First-principles data

| Compound | Space group | System | Method | Length of the most stretched Ti–N bond at 0% tensile strain [angstrom] | Length of the most stretched Ti–N bond at 1% tensile strain [angstrom] | Length of the most stretched Ti–N bond at 2.5% tensile strain [angstrom] | Length of the most stretched Ti–N bond at 5% tensile strain [angstrom] | Length of the most stretched Ti–N bond at 7.5% tensile strain [angstrom] | Length of the most stretched Ti–N bond at 10% tensile strain [angstrom] |
|---|---|---|---|---|---|---|---|---|---|
| Ti2AlN | P63/mmc | MAX-phase structure, in tension along [10-10], other stresses relaxed | r2SCAN | 2.076 | 2.087 | 2.104 | 2.136 | 2.174 | 2.213 |